Simulation summary

| crystal | symmetry | functional | enthalpy of formation [eV/atom] |
|---|---|---|---|
| ZrSi₅Ge₆ | #156 | PET-OMat-S (machine-learned potential) | 0.10 |